We ran r2SCAN+U on RuPdMnO6 (C2/c) and found that its electron effective mass for density of states calculations is 3.0 m0, its CB effective density of states at 300 K is 1.3e+20 cm⁻³, its ΔE to next CB (same spin) is 0.00 eV, its exchange splitting between the conduction band minima of the two spin channels is 0.87 eV, its valence-band hole effective mass is 2.1 m0 and its m*_DOS,h is 2.1 m0.

We ran r2SCAN on CaNa4P6O18 (C2/c) and found that its electron effective mass for density of states calculations is 0.52 m0, its CB effective density of states at 300 K is 9.5e+18 cm⁻³, its energy offset of the second conduction band from the first is 0.65 eV, its valence-band hole effective mass is 17 m0, its m*_DOS,h is 11 m0 and its effective density of states in the valence band at 300 K is 8.8e+20 cm⁻³.